Calculated properties

DFT (r2SCAN) predicts that Pd substituting for Au (4-fold site) in BaAu2GaSi (Cmme) (1 in 12) has a ΔE$_{sub}$ of -0.48 eV.
mBEEF predicts that sulfur at the phosphorus position (site 2 of 4) in GaIn$_6$P$_7$ (P1, no. 1) (1 in 14) (remark: doubtful: it includes the strain energy of another functional's geometry) has a ΔE$_{sub}$ of 0.39 eV.
HSE06+D3(BJ) gives nitrogen at the sulfur position (site 2 of 4) in SnTiZr$_2$S$_8$ (P2/m, no. 10) (1 in 16) (remark: doubtful: it includes the strain energy of another functional's geometry) a ΔE$_{sub}$ of 2.32 eV.
DFT (r2SCAN) predicts that bromine at the arsenic position in CdAs$_2$ (I4$_1$22, no. 98) (1 in 16) has a ΔE$_{sub}$ of 0.88 eV.